{"compound": "hexagonal MgS", "space_group": "P63mc", "system": "(10-10) surface, 3.4 Å film", "method": "HSE06@PBE", "VBM depth below vacuum [eV]": 6.90}
{"compound": "orthorhombic ordered In0.5Al0.5N", "space_group": "Pna21", "method": "HSE06@PBE", "calculated band-gap energy [eV]": 2.74, "observed": "In0.5Al0.5N (alloy, wurtzite, P63mc): optical gap 2.56 eV (film, sputtered on sapphire, degenerate n-type 10^20-10^21 cm-3, Burstein-Moss shifted)"}
{"compound": "AlNaSi", "system": "slab cut parallel to the (100) plane, about 8 Å thick, with Tl for the outermost Al", "method": "DFT-LDA", "calculated band-gap energy [eV]": 0.00}
{"compound": "TaAg4W3", "space_group": "Im-3m", "method": "PET-OMat-S (machine-learned potential)", "remark": "doubtful: the cell and its end members may not have kept one structure", "enthalpy of mixing ΔH_mix from the Im-3m end members Ta5W3 and Ag5W3 [meV per atom]": 213.1}
{"compound": "monoclinic NiPt4W2Si5", "space_group": "Pm", "method": "r2SCAN meta-GGA", "average distance between W and its 7 nearest neighbours [angstrom]": 2.549}
{"compound": "monoclinic Hf3Sn4GeN8", "space_group": "Pm", "method": "PET-OMat-S (machine-learned potential)", "arithmetic mean of the Voigt and Reuss shear moduli [GPa]": 37.08, "isotropic Young's modulus in the Voigt–Reuss–Hill (VRH) scheme [GPa]": 96.19, "highest Gamma-point phonon wavenumber of the calculated cell [1/cm]": 786.6, "enthalpy of mixing ΔH_mix from the Ima2 end members SnGeN2 and SnHfN2 [meV per atom]": 6.823, "VRH Poisson's ratio": 0.297, "vL (polycrystal) [km s⁻¹]": 4.149}
{"compound": "orthorhombic ordered Ta0.2Nb0.8N", "space_group": "Amm2", "method": "GGA-PBEsol", "density of states within about 0.4 eV of the Fermi energy [states/eV per atom]": 0.118}
{"compound": "orthorhombic Zr6CN5", "space_group": "Cmmm", "system": "(010) surface, 13.7 Å film", "method": "GGA-PBEsol", "mean nearest-neighbour distance [angstrom]": 2.235, "geometric slab thickness excluding atomic radii [angstrom]": 11.50, "minimum nearest-neighbour distance [angstrom]": 2.128}